First-principles data

At the r2SCAN+rVV10 level, Pca2₁ HfO2 with 6.25% Er on cation sites, compensated by vacancies on 1.56% of O sites ((111) film, +2% biaxial strain, one Hf30Er2O63 SQS) shows an average Born effective charge of Er of 3.90 e, an average Born effective charge of Hf of 5.17 e and an average Born effective charge of O of -2.59 e.